DFT results

compound	space group	functional	result
cubic Bi2 Cs1 F7	Fm-3m, no. 225	HSE06	calculated Eg (direct) 2.49 eV
orthorhombic Cs2 Hg1 Sn1	Cmme, no. 67	r2SCAN	net magnetic moment μ 0.00 μ_B/atom
cubic Cl6 Cr1 Cs2	Fm-3m, no. 225	r²SCAN+U+rVV10	theoretical density 3.44 g cm⁻³; energy relative to the most stable decomposition products 55 meV atom⁻¹
orthorhombic Ba1 Cs1 In1 Te3	Cmcm, no. 63	r2SCAN	calculated band gap 1.07 eV